First-principles data

Task: estimate the PBE result for ordered Cd0.75Zn0.25Se [P3m1, No. 156] (shear strain of +4.5% between the [11-20] and [1-100] directions).
Answer: orientationally averaged effective hole mass (harmonic average) 0.174 m₀, E_strained − E_unstrained 2.705 meV per atom and shear stress 0.683 GPa

Task: estimate the rSCAN result for Al4YBN6 [P3m1, No. 156].
Answer: orientationally averaged effective hole mass (harmonic average) 0.968 m₀

Q: What does PBEsol give for a freestanding sheet of ZnSn3O4 (biaxial strain ε∥ = +3%)?
A: The orientationally averaged effective hole mass (harmonic average) is 3.425 m₀, the E_strained − E_unstrained is 14.43 meV per atom and the average in-plane stress (tensile positive) is 2.117 N/m.

Task: estimate the RPBE result for rosiaite-type strontium metaantimonate (remark: doubtful).
Answer: orientationally averaged effective hole mass (harmonic average) 4.359 m₀